First-principles data

| Compound | Symmetry | Case | Theory | Remark | Result |
|---|---|---|---|---|---|
| β-Si₃N₄(0001) with OH at 6.0 × 10¹⁴ cm⁻² and NH at 6.0 × 10¹⁴ cm⁻² | - | ordered monolayer of the silanetriol C2H8O3Si (O-H* + R-Si(OH)3 → O-Si(OH)2R* + H2O, R = ethyl), 4 molecules per nm², 2 per cell | BEEF-vdW on rev-vdW-DF2 geometries | not checked against measurements; the silanes aren't cross-linked | average reaction energy per adsorbate (uncoated surface and gas as reference, negative = favourable) -0.39 eV |
| amorphous Ga-Zn-O with Ga:Zn = 1:1 | - | O atom (neighbours Ga at 1.85 Å (which has 4 O), Zn at 1.94 Å (3 O), Zn at 2.02 Å (4 O), Zn at 2.09 Å (3 O); 2.77 Å from the defect) at an O vacancy (charge +1; the missing O was bonded to 4 Zn; nearest metals Zn at 1.9 Å, Zn at 1.9 Å, Zn at 2.1 Å, Zn at 2.8 Å and Ga at 3.3 Å) | LAK on r2SCAN geometries | a learned potential made the glass; this form is never the stable one in HSE06 | integrated s spin density within the atom's PAW sphere 0.008 electrons; p-projected spin density integrated over the atomic PAW sphere 0.060 electrons |
| rhombohedral germanium(II) telluride | - | Se atom occupying a Te lattice site (SeTe), in the growth that favours it most, with chemical potentials relative to the elements of -0.48 eV for Se and -0.08 eV for Te | r2SCAN+rVV10 with HSE06 band edges | the defect may not keep this charge in a larger cell; not checked against measurements | ΔE_f(q = -1) with the Fermi energy at the VBM 1.20 eV; ΔE_f(q = -2) with the Fermi energy at the VBM 2.11 eV |
| IrCl(CO)₃* → IrCl(CO)₂* + CO* over the Si-terminated (011) facet of IrSi (b < a < c) | - | - | rev-vdW-DF2 | it probably has a faster way to split | length of the breaking Ir-C bond in the transition state 2.55 Å; ν‡ (magnitude of the imaginary frequency, fixed slab) 67 cm⁻¹; net Bader charge on the adsorbate in the activated complex -1.13 e; ZPE correction to the forward barrier -0.01 eV |
| isolated neutral Ni–Ta diatomic system | - | lowest electronic state found, classical scattering by the repulsive part of the potential, by centre-of-mass energy | scalar-relativistic MP2 | not checked against measurements; less sure, as one determinant describes the pair poorly; far from CCSD(T), as second order isn't enough | momentum-transfer cross section at 100 eV 3.91 Å²; momentum-transfer cross section at 300 eV 2.62 Å² |
| isolated neutral Tc–Rh diatomic system | - | lowest electronic state found, relative to the separate atoms | scalar-relativistic PBE0 | not checked against measurements | pair potential V(r) at r = 0.7 Å 929.7 eV; pair potential V(r) at r = 0.8 Å 537.8 eV; pair potential V(r) at r = 0.9 Å 312.8 eV; pair potential V(r) at r = 1 Å 185.4 eV; pair potential V(r) at r = 1.1 Å 110.9 eV; pair potential V(r) at r = 1.2 Å 65.71 eV |
| HF₂⁻-mediated Si–O bond scission in aqueous Si(CH₃)₃-OSi(OH)₃ (a molecular model of a silylated oxide or low-dielectric-constant film) | - | 3 further explicit waters, etchant at 1 mol/L, associative path | ωB97M-V/SMD//B3LYP-D4 | this method missed its lab check | Gibbs free energy barrier at 25 °C (largest rise from the reactants or any preceding minimum) 84.7 kJ/mol; log10(k_Eyring/s⁻¹) per bond at 25 °C with 1 mol/L etchant -2.1; per-bond log_10(k_TST/L mol⁻¹ s⁻¹) at 25 °C in the dilute limit -2.1 |
| amorphous SiO2 with 4.1 OH per nm² | - | reaction [C2H3O2]* + WF6 → F* + [C2H3O2]WF5 at a full inhibitor layer of acetic acid (bound by AcOH + OH* → C2H3O2* + H2O; 3.4 per nm²), 1.45 nm² cell, gas at 10 Pa | transition-state theory on r2SCAN+rVV10 | not checked against measurements; one patch of a glass that a learned potential made; the slab has a lower form; with estimated vibrations | Arrhenius activation energy of the gaseous product's desorption step, 400 °C 1.03 eV; log10 of the prefactor of desorption of the gaseous product in s⁻¹ at 400 °C 20.0; lg(k_des/s⁻¹) for gaseous product desorption, T = 400 °C 12.3 |
| one O atom adsorbed on the Ta-terminated side of a clean θ-TaN(0001) slab | - | - | transition-state theory on rev-vdW-DF2 | the same calculation in r2SCAN+rVV10 missed its lab check on barriers | hopping rate per path in the easiest direction at 25 °C 0.0014 s⁻¹; hopping rate per path in the easiest direction at 100 °C 2.2 s⁻¹; hopping rate per path in the easiest direction at 250 °C 9600 s⁻¹; hopping rate per path in the easiest direction at 400 °C 1e+06 s⁻¹ |
| interstitial N at the coincidence interface of tetragonal WSi2(110) with N-terminated TiN(111) | - | one solute atom per 0.71 nm², matched at 4:9 surface cells, rotated by 0.2°, TiN strained by 1.2% and 0.4% | r2SCAN | not checked against measurements; an idealized interface, with no sites tried inside the TiN; the fracture surfaces are metastable | E_FS^seg, bulk WSi₂ interstitial site to TiN fracture surface (negative if bound) -2.53 eV |
| reaction AlH2(dmap)* → AlH2* + dmap* on Al-terminated θ-CuAl2(001) | - | dmap: 1-dimethylamino-2-propoxide | harmonic transition-state theory on RPBE//rev-vdW-DF2 | DFT didn't follow the whole path | log10 of the forward rate constant in s⁻¹ at 200 °C -1.0; log10 of the forward rate constant in s⁻¹ at 300 °C 1.5; log10 of the forward rate constant in s⁻¹ at 400 °C 3.3; log10 of the reverse reaction rate per site in s⁻¹ at unit coverages and 300 °C 5.0; log10 of the reaction probability per gas-surface collision at 300 °C -7.8 |
| gallium monophosphide (GaP) | No. 216 | Se substituting for P at the (111) coherent twin boundary, a rotation twin, charge +1 | HSE06 on r2SCAN geometries (VASP) | not checked against measurements; uncertain by about 0.005 eV from the potential step across the fault | dopant segregation energy at the site closest to the fault plane, taken from the side of the polar fault with the lower dopant energy, negative values meaning segregation is favored -0.022 eV |